When Ca9Te2SeC9 (P-62m) is calculated with r²SCAN, the E_f is -0.7 eV/atom. We ran HSE12s on an O_i^{0} center in Mg6CrMnO8 (P4/mmm) (32-atom supercell) and found that its net spin magnetisation per cell is 16 Bohr magnetons and its largest local magnetic moment (spin contribution) is 4.362 Bohr magnetons. We ran HSE06+D3(BJ) on SiSbS3 (R-3) and found that its computed energy gap is 1.4 eV. We ran r²SCAN on a Sn_Bi center in AuBiOS (Cmme) (1-in-8 replacement) and found that its cell parameter a is 5.692 Å, its cell parameter along the b axis is 5.619 Å, its c-axis length is 9.259 Å, its average distance from the dopant site to its 4 nearest neighbors is 2.366 Å and its per-atom volume change ΔV/V0 is 0.363 %. We ran HISS+SOC on AgSbSe (Pnma) and found that its electron effective mass is 0.40 mₑ. When the ordered Cd0.8Hg0.2Te(010) surface (Cm) (4.6 Å thin film) is calculated with HSE06, the nearest-neighbor distance averaged over all atoms is 2.757 Å, the slab thickness d between the centres of the outermost atoms is 2.833 Å and the separation of the closest pair of atoms is 2.751 Å. When the (110) surface of NaSnF2Cl (P21/m) (10.0 Å film) is calculated with HISS (remark: doubtful: it includes the strain energy of another functional's geometry), the γ_surf is 0.2 J m-2. We ran HSE06 on the Sc2VC2(010) surface (C2/c) (9.7 Å thin film) and found that its average DOS within approximately ±0.2 eV of the Fermi level is 0.539 states/eV per atom. When U2Ni3Al (P63/mmc) is calculated with LDA, the average DOS within approximately ±0.4 eV of the Fermi level is 1.937 states/eV per atom, the spin polarisation in the vicinity of the Fermi level is 9.83 % and the largest local magnetic moment (spin contribution) is 0.476 Bohr magnetons. We ran EAM (force field) on Ti2Cu3Al (Cmmm) (remark: doubtful: it relaxed to a cell whose proportions differ from the given one's by over 8%) and found that its V/N is 15 Å^3/atom. We ran r²SCAN on ordered Mg0.25Cd0.375Hg0.375Se0.25Te0.75 (P1) and found that its V/N is 33 Å^3/atom. We ran HSE12s on a Cu_In^{0} center in GdCu4In (F-43m) (24-atom supercell) (remark: doubtful: the k-mesh, or the interpolation on it, may be too coarse) and found that its net spin magnetisation per cell is 28.5 Bohr magnetons. When the SrGeN2(110) surface (I-42d) (4.0 Å thin film) is calculated with GLLB-SC, the computed direct band gap is 3.630 eV. When the Ni2SeTe2(001) surface (P-1) (9.9 Å thin film) is calculated with HSE06 (remark: doubtful: it includes the strain energy of another functional's geometry), the γ_surf is -0.1 J m-2. We ran PBEsol+DMFT on ordered Mo0.5W2.5FeS4 (P1) and found that its largest persistent d-electron local moment in the paramagnet is 2.970 Bohr magnetons and its max. instantaneous d moment is 3.070 Bohr magnetons. We ran r²SCAN on In5GaP4Sb2 (Cm) and found that its excess enthalpy over a mechanical mixture of Cm Ga3P2Sb and Cm In3P2Sb is 7.755 meV atom⁻¹.